Computed values

Q: What does r²SCAN+rVV10 give for an Ag(111)/NbTe2(20-1) junction, lattice match 2?
A: The work of separation is 1.04 J/m^2, the minimum atom–atom distance between film and substrate is 2.79 Å and the work function of Ag minus that of NbTe2 is -0.546 eV.

Q: What does r²SCAN+rVV10 give for a ZrCoBi(110)/BaBiO3(111) junction?
A: The work of separation is 3.11 J/m^2, the minimum atom–atom distance between film and substrate is 1.90 Å and the dipole-induced potential shift at the interface is -0.625 eV.